We ran WC on YInN2 [R-3m] (on the lattice of ScInN2) (remark: doubtful) and found that its orientationally averaged effective hole mass (harmonic average) is 0.398 mₑ. We ran DFT (PBE) on Pb₄Nb₂O₉ (lead niobium oxide) [P3̄m1] and found that its orientationally averaged effective hole mass (harmonic average) is 1.535 mₑ. We ran DFT (PBEsol) on K₃InCl₆ (potassium indium chloride) [Fm3̄m] (external pressure of 3 GPa) (remark: doubtful) and found that its orientationally averaged effective hole mass (harmonic average) is 1.721 mₑ. We ran DFT (PBE) on Sn₃HfF₁₀ (tin hafnium fluoride) [Pmmm] (external pressure of 12 GPa) (remark: doubtful) and found that its orientationally averaged effective hole mass (harmonic average) is 2.030 mₑ. When a freestanding sheet of GeS (uniaxial strain of +1.6% in the sheet plane, transverse to the shortest primitive vector) is calculated with DFT (PBEsol), the orientationally averaged effective hole mass (harmonic average) is 0.203 mₑ, the energy relative to the unstrained structure is 0.214 meV atom⁻¹ and the uniaxial membrane stress (negative in compression) is 0.170 N/m. We ran DFT (PBEsol) on ordered Cd₀.₅Hg₀.₅ZrS₃ [R32] ((0001) biaxial strain, ε∥ = +1.6%, ε⊥ = 0) (remark: doubtful) and found that its orientationally averaged effective hole mass (harmonic average) is 0.412 mₑ. When wolframite-type MgWO4 [P2/c] (-2% biaxial strain in the (010) plane) is calculated with r2SCAN meta-GGA (remark: doubtful), the orientationally averaged effective hole mass (harmonic average) is 1.562 mₑ. When MnCr2O4 [I41md] is calculated with DFT (PBE) (remark: doubtful), the orientationally averaged effective hole mass (harmonic average) is 3.642 mₑ.